We ran RPBE ΔSCF on r2SCAN+rVV10 geometries on a surface Ti atom (bonded to 5 N, and to Cl of the adsorbate; 0.1 Å above the adsorbate-free surface's top heavy atom; one of 2 alike) beside reacted Cl2 (split into 2 × Cl (on Ti)) on clean TiN(100) (coverage 0.86 per nm²) (remark: its lab check passed, but had no case like this; other products may be lower) and found that its Ti 2p3/2 binding energy shift relative to the substrate peak is 0.52 eV.
We ran PBEsol ΔSCF on r2SCAN+rVV10 geometries on a surface Ti atom (bonded to 8 Si, and to As of the adsorbate; level with the adsorbate-free surface's top heavy atom) beside intact adsorbed AsH3 on pristine C54 TiSi₂(001) (coverage 0.64 per nm²) (remark: its lab check passed, but had no case like this; the thin slab distorts; the surface is metastable, as it has a lower form; at best metastable, as a reacted form is lower) and found that its Ti 2p3/2 binding energy shift relative to the substrate peak is 0.35 eV.